DFT results

GaNi2Zn in P4/mmm, (110) facet, film 6.1 angstroms in thickness; PBEsol; work function φ: 4.87 eV
Hg3STe2 in P3m1, substitutional Cd on the Hg site (next to 4 Te), 1 of 12 replaced; PET-OMat-S (machine-learned potential); ΔE_sub: -0.58 eV
β-quartz O2Si; HSE06+D3(BJ); computed band gap: 7.40 eV; vs measured: O2Si (phase not stated): band gap = 9.0 eV (300 K)
Al2AsGaSb2 in Imm2; r²SCAN; electron effective mass m*: 0.17 mₑ
Li3Te3Tl in Pm-3m, substitutional Hg on the Tl site, 1 of 4 replaced; PBEsol (remark: doubtful); ΔE_sub: 0.09 eV
ordered Mg0.5Zn0.5Te in R3m, (11-20) facet, film 6.6 angstroms in thickness; r²SCAN; electron affinity: 3.40 eV
AlGaMgO4 in R3m, neutral Mg-on-Al antisite, 28-atom cell; PBEsol; total spin moment ms of the cell: 0.987 μB; maximum spin magnetic moment on a single atom: 0.103 μB
Sb2Se3 in Pnma; PBE+D3(BJ) (remark: doubtful); electron effective mass m*: 0.17 mₑ; vs measured: electron mass = 2.2 m_e
CdMgTe3Zn in P3m1; r²SCAN; a-axis lattice constant: 4.496 Å; length of lattice vector c: 22.29 Å
ordered Ba0.5Sr0.5Al4 in C2/m; PBE; crystal density: 3.173 g/cc; mean distance to the closest neighbouring atom: 2.830 Å; a-axis lattice constant: 12.17 Å; lattice parameter b: 4.520 Å; length of lattice vector c: 9.023 Å; conventional-cell β: 111.7 deg
IrCoGe2 in P21, (001) surface, 4.8 Å film; PBE; work function φ: 4.65 eV
MoGeSi in I4mm, neutral C interstitial, 27-atom cell; LDA; DOS within ~0.4 eV of EF: 0.242 states/eV per atom
CdPb2S2Se in P-3m1, (10-10) facet, film 3.6 angstroms in thickness; PBEsol; ionization potential (IP): 4.50 eV
Al6As3P2Sb in P31m, (10-10) facet, film 6.0 angstroms in thickness; PW91 (remark: doubtful: it includes the strain energy of another functional's geometry); E_surf: 0.73 J m-2
Ge6NbTa2 in C222, (001) facet, film 20.2 angstroms in thickness; RPBE; DOS at the Fermi level: 0.602 states/eV per atom
CSi in R3m, (11-20) facet, film 7.7 angstroms in thickness; PBEsol; work function φ: 4.90 eV; vs measured: CSi (phase not stated): work function = 3.5 eV (apparent (Richardson) work function, thermionic emission)
ordered BeSi0.5Ge0.5As2 in I-4; PBE+D3(BJ); electron effective mass m*: 0.30 mₑ
ordered Sc0.5In0.5N in I4_1/amd; LDA; formation enthalpy: -1.16 eV per atom
Au in Fm-3m; PBE; DOS within ~0.2 eV of EF: 0.283 states/eV per atom; mean magnitude of the group velocity on the Fermi surface: 13.46 10⁵ m/s
Pt2Se6Sn in P-3m1, substitutional Br on the Se site (site 2 of 3), 1 of 24 replaced; PBE+D3(BJ); a-axis lattice constant: 3.798 Å; length of lattice vector c: 15.83 Å; average distance from the dopant site to its 3 nearest neighbors: 2.899 Å; atomic volume change ΔΩ/Ω0: 1.570 %
As in Cmce, ultrathin sheet, 3-layer stack; PBE+D3(BJ); cleavage energy: 0.68 J m-2
ordered Ge0.625Si0.375 in P3m1; PBEsol; a-axis lattice constant: 3.943 Å; length of lattice vector c: 12.93 Å
AuCo3 in Pm-3m; SevenNet-0 (machine-learned potential); mean atomic volume: 12.8 Å³ per atom
ordered Sn0.25Ge0.5Si0.25O2 in Pm; PBEsol; crystal density: 5.983 g/cc; mean distance to the closest neighbouring atom: 1.870 Å; a-axis lattice constant: 4.447 Å; lattice parameter b: 2.925 Å; length of lattice vector c: 8.963 Å; conventional-cell β: 90.62 deg
CrO3V in R3c, substitutional Cd on the vanadium site, 1 of 8 replaced; HSE06; total spin moment ms of the cell: 11 μB; maximum spin magnetic moment on a single atom: 2.433 μB
Bi2In2As3Br3 in Cm, sheet, 1 layer; LDA; computed minimum direct energy gap: 0.728 eV
LaNb2O14Y5 in C2/m; PBE; mh* (harmonic average over directions): 1.962 mₑ
BeCdSe3Zn in P3m1, (11-20) facet, film 4.0 angstroms in thickness; PBEsol+D3(BJ); computed band gap: 2.51 eV
BaCaSi4 in P2/m, Rb substituting for Ba, 1 in 4; PBE; a-axis lattice constant: 5.308 Å; lattice parameter b: 3.979 Å; length of lattice vector c: 6.837 Å; average distance from the dopant site to its 6 nearest neighbors: 3.281 Å; atomic volume change ΔΩ/Ω0: 0.885 %
Y2O3 in R-3c, (0001) surface, 5.1 Å film; PW91; electron affinity: 1.49 eV; vs measured: Y2O3 (Ia-3): electron affinity = 1.84 eV
NW in P6_3mc; PBE; formation enthalpy: -0.08 eV per atom; vs measured: NW (phase not stated): formation enthalpy = -24 kJ/mol, or -0.124 eV/atom
Ga4Li2PtRh in R-3m; PET-MAD-S 1.6 (machine-learned potential); mean atomic volume: 13.9 Å³ per atom